Computed values

compound	symmetry	theory	result
NpB12H12	P1	DFT-r2SCAN	Np-site μ_spin magnitude (incl. SOC) 3.77 μB; net spin magnetisation including spin-orbit coupling 4.89 μB per formula unit
K2MnI2Br2	C2/m	r²SCAN+U+rVV10	Mn-site μ_spin magnitude (incl. SOC) 4.50 μB